According to GGA-PBEsol, SrAg2S2 (P-3m1, #164) has a hole mass (harmonic mean over directions) of 0.312 m_e, a shear modulus (Hill average) of 26.54 GPa, a Young's modulus (Hill average) of 70.21 GPa, an elastic constant C11 of 108.5 GPa and an elastic constant C12 of 47.59 GPa. At the GGA-PBEsol level, Ga2NAs (P3m1, #156) (+1.5% biaxial strain in the (11-20) plane) shows a lowest optical phonon at the zone centre (negative if imaginary) of 48.12 cm⁻¹. According to GGA-PBEsol, Mg2Cd3SSe4 (R3m, #160) (+0.75% biaxial strain in the (0001) plane) has a lowest optical phonon at the zone centre (negative if imaginary) of 25.23 cm⁻¹. At the GGA-PBEsol level, GaAlN2 (P4/mmm) (at 6 GPa) shows a lowest optical phonon at the zone centre (negative if imaginary) of 231.6 cm⁻¹. At the HSE03 level, Mo6ZnSi (Pm-3, #200) shows a volume of 14.6 Å³/atom. At the r2SCAN+D3(BJ) level, Cs3RbCu2As2 (Pm, #6) (remark: doubtful: it includes the strain energy of another functional's geometry) shows a formation energy of -0.41 eV/atom. At the GFN1-xTB (tight binding) level, laitakarite (Bi4Se3) (+3% biaxial strain in the (0001) plane) shows an energy relative to the unstrained cell of 10.46 meV/atom and a mean in-plane stress, positive in tension of 2.054 GPa. At the N12 level, MgLu3O (Pm-3m) shows a density of states within about 0.2 eV of the Fermi level of 0.534 states/eV per atom. According to HSE06 hybrid DFT, GaRhF6 (R-3) has a formation energy of -2.28 eV/atom. At the HSE06 hybrid DFT level, LaNiGe2Si (I4mm, #107) shows a theoretical band gap of 0.00 eV. At the r2SCAN meta-GGA level, LiSbF6 (lithium antimony hexafluoride) (Fm-3m, #225) shows a formation energy of -2.73 eV/atom. According to r2SCAN+rVV10, AlB2N3 (Cm, #8) (-1% uniaxial strain along [100]) (remark: without LO-TO splitting) has a highest zone-center phonon frequency of 1320 cm-1. According to rSCAN, L12 Pd3Sn (Pm-3m, #221) (+3% biaxial strain in the (110) plane, other dimensions held) has an energy relative to the unstrained cell of 30.32 meV/atom and a mean in-plane stress, positive in tension of 9.398 GPa. At the GGA-PBEsol level, YSc4InN6 (P-3m1, #164) shows a bulk modulus of 198 GPa. At the HSE06+D3(BJ) level, Zr3TiSe2Te6 (P2/m) (+2% biaxial strain in the (001) plane) shows a volume of 27.0 Å³/atom. According to GGA-PBEsol, TiTaRe2Mo4 (R-3m, #166) (remark: without LO-TO splitting) has a highest zone-center phonon frequency of 288 cm-1.